formula & symmetry & system & theory & band-edge margin for hydrogen production at pH 7 with the HSE06 hybrid functional [eV] & VBM offset below the O₂/H₂O redox level at pH 7 (HSE06) [eV] & HSE06 minimum band-edge margin for overall water splitting at neutral pH [eV] \\
\hline
N3S2SeTa3 (001) & Pmmn & atoms: as cut, against: water & band alignment (HSE06, as a correction to r2SCAN) & -1.54 & 1.74 & -1.54 \\